First-principles data

- bare siloxane-reconstructed α-quartz SiO₂(0001), etch step (*O)3SiF + HF(g) → (*O)2SiF2 + *OH (HF breaking the Si-O back bond; once the site has reacted with 1 HF), 1.44 nm² cell: r2SCAN+rVV10 (remark: charges from the smooth valence density) net atomic charge of the reacting Si in the TS from Bader analysis 3.28 e, net atomic charge of the reacting O in the TS from Bader analysis -1.56 e, net atomic charge of the reacting F in the TS from Bader analysis -0.79 e, net atomic charge of the reacting H in the TS from Bader analysis 0.70 e